Computed values

* ordered In0.25Al0.75P [P-43m], K_i, alloy with ordered site occupancies: r²SCAN d_min(K–Al), q = +1 2.68 Å